Computed values

We ran r2SCAN meta-GGA on Mg₈Ir₂In (C2/m) and found that its elastic constant (C44) is 16.9 GPa, its elastic constant (C55) is 23.8 GPa, its elastic constant (C66) is 5.5 GPa, its elastic constant (C15) is -8.6 GPa, its elastic constant (C25) is 8.2 GPa and its elastic constant (C35) is -1.8 GPa.
We ran r2SCAN+rVV10 on ordered CaI₀.₅Br₁.₅ (P3̄m1) and found that its volume is 34.6 Å³/atom.
When Y₅Al₂Sb (I4/mcm) is calculated with r2SCAN meta-GGA, the bulk modulus is 58 GPa.
When kieserite-type ZnSeO₄·H₂O is calculated with r2SCAN meta-GGA, the bulk modulus is 54 GPa.